DFT results

rev-vdW-DF2 predicts that CH3C-precovered Ir(111) (3.7 CH3C per nm²) with adsorbed Ir(CH2CHCH2)2 (1.61 nm² cell) has a nearest-neighbour distance from adsorbate Ir to surface Ir of 2.59 Å, a minimum adsorbate–surface C–Ir distance of 2.13 Å, a max. C-C bond length (adsorbate) of 1.49 Å and a maximum Ir–C bond distance in the adsorbate of 2.16 Å.

rev-vdW-DF2 predicts that Ir(CH3C(O)CHC(CH2)O)(acac)2 adsorbed on Si-terminated IrSi(011) (axes b < a < c) (acac: acetylacetonate) has a nearest-neighbour distance from adsorbate Ir to surface Ir of 2.75 Å, a minimum adsorbate–surface C–Si distance of 1.96 Å, a minimum adsorbate–surface O–Si distance of 1.68 Å, a minimum adsorbate–surface C–Ir distance of 2.26 Å, a max. C-C bond length (adsorbate) of 1.53 Å and a maximum Ir–O bond distance in the adsorbate of 2.13 Å.